Simulation summary

LAK predicts that tetragonal Ba2TiSnO6 [P4/mmm] (remark: doubtful: it includes the strain energy of another functional's geometry) has a formation energy per atom of -3.0 eV per atom.

As measured, Ca3P2 (phase not stated) has a formation enthalpy of -506.3 kJ/mol (298 K). PBEsol+D3(BJ) gives trigonal Ca3P2 [P-3m1] (remark: doubtful: it includes the strain energy of another functional's geometry) a formation energy per atom of -1.1 eV per atom.

SCAN predicts that Sr2OI2 [Cmmm] (remark: doubtful: it includes the strain energy of another functional's geometry) has a formation energy per atom of -2.3 eV per atom.

PBE predicts that hexagonal ordered Ta0.5Nb0.5N [P-6] has a formation energy per atom of -1.2 eV per atom.

MACE-MPA-0 (machine-learned potential) gives Au2Bi2SnSb [Pmm2] (remark: doubtful: it relaxed to a cell whose proportions differ from the given one's by over 8%) a formation energy per atom of 0.0 eV per atom.

rSCAN gives hexagonal WCu5 [P6322] (remark: doubtful: it includes the strain energy of another functional's geometry) a formation energy per atom of 0.4 eV per atom.

WC predicts that tetragonal Rb3NbO8 [I-42m] (remark: doubtful: it includes the strain energy of another functional's geometry) has a formation energy per atom of -1.4 eV per atom.

PBE+U gives monoclinic ordered Cs1.5Na0.5FeF4 [C2] a formation energy per atom of -2.8 eV per atom.